Formula  Space group  Case  Functional  Remark  Result
2H-molybdenum diselenide  -  vanadium incorporated on the Mo sublattice, 25% V  HSE06+D3(BJ)  -  theoretical electronic gap between occupied and empty levels 0.376 eV; total spin moment m_s of the cell 0.998 μB; largest local spin magnetic moment μ_spin 1.204 μB
MgTaNi2  P4/mmm, no. 123  Nb incorporated on the Ta sublattice, 1 in 8  HSE06  -  D(E) averaged from about 0.4 eV below to about 0.4 eV above E_F 0.360 states/eV per atom
La2Au4GaGe3  P-4m2, no. 115  Tl incorporated on the Ga sublattice, 1 in 4  BEEF-vdW  doubtful: it includes the strain energy of another functional's geometry  energy of substitution 1.03 eV
PtPd2Te3Se3  R3, no. 146  2D form, 2 layers  HSE06+D3(BJ)  doubtful: this k-mesh is coarse for a metal  electron work function 4.36 eV
SrY2Ni4Ga2  C2/m  (001) surface, 7.8 Å film  vdW-DF2  -  theoretical energy gap 0.00 eV
ZrSn3S5Te3  P3m1, no. 156  I incorporated on the S sublattice (site 1 of 5), 1 in 15  r2SCAN+D3(BJ)  -  a-axis lattice constant 3.842 Å; c lattice constant 25.45 Å; mean dopant–neighbour distance over the 3 closest atoms 3.069 Å; ΔV/V (per-atom volumes) 3.063 %
SrPbSn2O6  Imm2  neutral Sn vacancy, 30-atom cell, from the pure elements  PBEsol  -  formation enthalpy 6.47 eV
Ta8Nb  I4/mmm, no. 139  neutral O interstitial defect, 27-atom cell  r2SCAN  -  largest atomic shift in the host crystal 0.371 Å
VIr2  I4_1/amd, no. 141  -  PET-OMat-S (machine-learned potential)  -  volume 14.1 Å^3/atom
MgCd2ZnTe3S  Cm  -  LDA  doubtful: it includes the strain energy of another functional's geometry  mixing energy relative to MgCd2ZnTe4 and MgCd2ZnS4 in the P-42m structure 28.91 meV atom⁻¹
LaZnHfAs3  P21/m  neutral As vacancy (next to 2 Hf, 3 La and 1 Zn), 24-atom cell, from the pure elements  PET-OMAD-S (machine-learned potential)  -  formation enthalpy 2.11 eV
Ag3Al4  R-3m, no. 166  -  v2-sregTM  -  D(E) averaged from about 0.2 eV below to about 0.2 eV above E_F 0.341 states/eV per atom
Cu3SbSe4  I-42m  -  r2SCAN  -  D(E) averaged from about 0.4 eV below to about 0.4 eV above E_F 0.329 states/eV per atom
TiMnO4  P2_1/c, no. 14  neutral vacant Ti site, 36-atom cell  DD-PBE0  -  theoretical electronic gap between occupied and empty levels 0.359 eV; total spin moment m_s of the cell 4 μB; largest local spin magnetic moment μ_spin 2.505 μB
SrMgPt2Si2  P-3m1, no. 164  (11-20) face, 8.5 Å film  PBEsol  -  electron work function 3.87 eV
spinel FeV2O4  -  Au incorporated on the Fe sublattice, 1 in 4  r2SCAN  -  D(E) averaged from about 0.4 eV below to about 0.4 eV above E_F 0.473 states/eV per atom; spin polarization near E_F 99.99 %; total spin moment m_s of the cell 3 μB; largest local spin magnetic moment μ_spin 3.651 μB
Pt6Ni5P  Immm  (001) surface, 5.7 Å film  r2SCAN  -  D(E) averaged from about 0.2 eV below to about 0.2 eV above E_F 0.977 states/eV per atom; spin polarization near E_F -58.00 %; largest local spin magnetic moment μ_spin 1.142 μB
InSn3  I4/mmm, no. 139  (100) face, 7.0 Å film  r2SCAN  -  electron work function 3.94 eV
ZrTe3  -  neutral Zr-on-Te antisite (next to 4 Zr) in a sheet, 32-atom cell  r2SCAN  doubtful  electron work function 5.08 eV
PdNiCu  I4mm  (110) surface, 7.5 Å film  vdW-DF-cx  -  D(E) averaged from about 0.2 eV below to about 0.2 eV above E_F 1.548 states/eV per atom; spin polarization near E_F -70.12 %; largest local spin magnetic moment μ_spin 0.697 μB
Zr2CoGa  P21/m  (010) surface, 7.5 Å film  r2SCAN  -  mean nearest-neighbour (NN) spacing 2.471 Å; separation of the film's two opposite outermost atomic planes 6.063 Å; separation of the closest pair of atoms 2.407 Å
MgNi2O4  C2/m  neutral F interstitial, 28-atom cell, from the pure elements  HSE06  doubtful: it includes the strain energy of another functional's geometry  formation enthalpy -0.53 eV
LaPt3Al2  Cmcm, no. 63  (110) face, 6.3 Å film  HSE06  -  electron work function 3.69 eV
PtHg  -  (110)-oriented film, about 8 Å thick, with Ag for the outermost Hg  r2SCAN  -  electron work function 4.92 eV